Q: What does DFT-r2SCAN give for the point defect Vac_{Te}⁰ (site 2 of 3) in Al1 Ba2 Te4 (space group P2₁/m, no. 11) (vs. pure elements, 28 atoms/cell) (remark: doubtful: the k-mesh, or the interpolation on it, may be too coarse)?
A: The E_f is 2.65 eV.

Q: What does BEEF-vdW give for a neutral Ga vacancy (site 3 of 3) in MgLa2Au3Ga4 (space group P-4m2) (30-atom cell, from the pure elements) (remark: doubtful: it includes the strain energy of another functional's geometry)?
A: The E_f is 0.95 eV.